DFT results

Task: estimate the r2SCAN+rVV10 result for an unsupported 6-cation-layer (001) slab cleaved from ferroelectric o-Hf0.5Zr0.5O2 (Pca21) (c-axis polarization, Hf and Zr occupying alternate planes, 1×2 lateral cell, adsorbed OH⁻ on the positive face and H⁺ on the negative face, each at a coverage of 2 per 53 Å²) (remark: not checked against measurements).
Answer: mean bond length of oxygen with 2 cation neighbours on the negatively polarised face 2.01 Å, avg. O Bader charge (bound to 2 cations, negative polar face) -1.26 e, mean bond length of oxygen with 3 cation neighbours on the negatively polarised face 2.15 Å, avg. O Bader charge (bound to 3 cations, negative polar face) -1.32 e, mean bond length of oxygen with 4 cation neighbours on the negatively polarised face 2.23 Å and avg. O Bader charge (bound to 4 cations, negative polar face) -1.36 e

Task: estimate the r2SCAN+rVV10 result for a vacuum-separated HfO2 (101) slab containing 8 cation planes and constructed from the nonpolar orthorhombic structure (space group Pbcn) (hkl in the 4.9 × 5.7 × 5.2 Å cell setting, 3 H2O/41 Å² adsorbed on each face) (remark: not checked against measurements).
Answer: avg. bond length of surface O (CN = 2) 1.98 Å, average net atomic charge (Bader) of surface oxygen with 2 cation neighbors -1.28 e, avg. bond length of surface O (CN = 3) 2.10 Å, average net atomic charge (Bader) of surface oxygen with 3 cation neighbors -1.34 e, avg. M–OH bond length (surface OH, bound to 1 cation) 2.04 Å and mean Bader charge q_B of surface OH ligands bound to 1 metal centre -0.68 e

Task: estimate the r2SCAN+rVV10 result for an unsupported 6-cation-layer (001) slab cleaved from ferroelectric o-ZrO2 (Pca21) (c as the polar axis, negative surface decorated with H⁺ and positive surface with OH⁻, 1 of each per 1×2 cell of area 53 Å²) (remark: not checked against measurements).
Answer: mean bond length of oxygen with 2 cation neighbours on the negatively polarised face 1.98 Å, avg. O Bader charge (bound to 2 cations, negative polar face) -1.24 e, mean bond length of oxygen with 3 cation neighbours on the negatively polarised face 2.15 Å, avg. O Bader charge (bound to 3 cations, negative polar face) -1.35 e, mean bond length of oxygen with 4 cation neighbours on the negatively polarised face 2.24 Å and avg. O Bader charge (bound to 4 cations, negative polar face) -1.38 e